Computed values

With RPBE on r2SCAN+rVV10 geometries, we obtain for one Co atom on a defect-free, freestanding hexagonal SiO₂ bilayer (remark: not checked against measurements; this method shows no barrier at that structure) a through-plane migration barrier across the sheet from the deepest site of -0.01 eV.